TiO$_2$ glass, reaction Ti-O + NH3 → Ti-NH2 + H-O of one molecule with one Ti-O bond, attack on the Ti of an TiO5 unit at one 1.92 Å bond chosen for a low saddle point, leaving O shared by 3 Ti at 105° and 114° to that bond by r2SCAN+rVV10 (remark: barely checked against measurements; a learned potential made the glass; other bonds change too; probably about 0.2 eV too low, to judge by coupled cluster on molecules; the search is unsure in glasses with a metal; the attacked bond doesn't fully break) => saddle-point energy (isolated molecule + pristine glass taken as zero) 0.57 eV
clean RuAl(110), Ru atom (in C12H13Ru; bonded to 7 C, and to 2 Al and Ru of the surface) of reacted (benzene)(1,3-cyclohexadiene)ruthenium (split into C12H13Ru (on Al and Ru) and H (on Ru)), areal coverage of 1.00 per square nanometer by PBEsol ΔSCF on r2SCAN+rVV10 geometries (remark: not checked against measurements; other products may be lower; less sure for a transition metal in a compound) => core-level Ru 3d5/2 binding-energy shift (relative to Ru bonded to 10 C in gaseous Ru(C6H6)(chd), after adding the adsorbate-free surface's work function) -0.75 eV